LAK on r²SCAN geometries gives an O atom (bonded to 2 In and 1 Ga at 1.84 to 2.22 Å) in underdense amorphous InGaZnO4 of density 5.24 g/cm³ (defect-free, quenched sample 4) (remark: such values missed their lab check; a learned potential made the glass) a quadrupole coupling C_Q of ¹⁷O of 5.42 MHz.